{"formula": "alpha-As2Te3", "sg": "C2/m", "case": "Ga on As's site, on the 4i site with 6 Te neighbours at a mean 2.88 Å", "xc": "r2SCAN+rVV10", "Ga–Te nearest-neighbour bond length for charge 0 [angstrom]": 2.61, "displacement of Ga from the lattice site in charge state 0 [angstrom]": 0.81}